DFT results

Q: What does HSE06-D3(BJ)//r²SCAN+rVV10 give for the reaction Sn-O-H* + ZrCl4 → Sn-O-ZrCl3* + HCl (next cycle's ligand exchange; following O-H* + SnCl4 → O-SnCl3* + HCl and then O-SnCl3* + H2O → O-SnCl2(OH)* + HCl and then O-SnCl2(OH)* + H2O → O-SnCl(OH)2* + HCl and then O-SnCl(OH)2* + H2O → O-Sn(OH)3* + HCl; the grafted Sn is bonded to one O and one OH of the surface) on α-cristobalite SiO2(101) at a hydroxyl coverage of 4.9 nm⁻² (one OH per silanol Si) (simulation cell of area 1.63 nm²) (remark: the starting surface has a lower form)?
A: The vacuum-referenced LUMO level of the slab after the step and desorption of any gaseous product is -3.39 eV.